DFT results

| crystal | system | method | remark | mean I-Ge ICOHP (added I bonded to 1 Ge) [eV] | mean I-Ge bond order ICOBI (added I bonded to 1 Ge) |
|---|---|---|---|---|---|
| Si0.5Ge0.5(100)-2×1 with one H per dimer atom, post-replacement of 6.5 H/nm² with I | 1.23 nm² slab cell | r2SCAN+rVV10 | from a provisional projection; one random arrangement of the alloy | -5.05 | 0.95 |